DFT results

With r²SCAN+rVV10, we obtain for AlPS4 (I-4, No. 82) a total magnetic moment per atom of 0.0 Bohr magnetons per atom.

With r2SCAN, we obtain for LaNiIn3Sn (Cmcm, No. 63) a ρ of 7.88 g cm⁻³, an E_coh of 3.65 eV/atom and a total density of states (TDOS) at EF of 0.40 per eV per atom.

With r²SCAN, for the best-conducting or the mean polarisation, we obtain for LiGaAl (I4mm, No. 107) a lowest plasmon energy for the most conductive or the average polarisation of 13.69 eV.

With r²SCAN+rVV10, we obtain for KBaGe3Te (Cmcm) (wavelength: 633, thickness: 10) a lowest principal plasma energy of 0.68 eV, an intermediate principal plasma energy normalized to the largest of 0.20, a reflectance at 633 nm of 46 %, a negative of the ratio of the real to the imaginary part of the permittivity at 633 nm of 0.00, a CIELAB lightness of 69 and a CIE a* of 6.

Calculations on W2MoTe2Se4 (Amm2, No. 38) with r²SCAN+D4, averaged at 300 K yield an average hole effective mass of 0.84 m_0.

With r2SCAN, we obtain for Ti2ZnB2 (P4/mbm, No. 127) a total magnetic moment per atom of 0.0 Bohr magnetons per atom.

With r²SCAN+rVV10, we obtain for Rb4O(CN2) (C2/m) a mean atomic volume of 25 Å³/atom.

Calculations on Bi3TeBr7 (P3m1) (compare: mixture) with BEEF-vdW (remark: relaxed again to a c axis 9% longer than its try's) yield a BEEF-vdW formation energy of -0.704 eV/atom, a σ(ΔEf) over the BEEF-vdW ensemble of 0.056 eV/atom, an uncertainty in the energy above the competing-phase mixture of 2 meV/atom and a proportion of ensemble members predicting it to be more stable than the competing-phase mixture of 0.0 %.